Calculated properties

Compound	Symmetry	Functional	m$_{e}$* [m_0]
V$_{2}$BaO$_{6}$	P$\bar{3}$1m, trigonal	r2SCAN	1.70
Rb2PbHf3O8	R3m	r2SCAN	1.10
MoFrF$_{4}$	P4/mbm, tetragonal	r2SCAN+U	1.00
BiLuBa$_{2}$O$_{6}$	R$\bar{3}$, rhombohedral	r2SCAN	0.38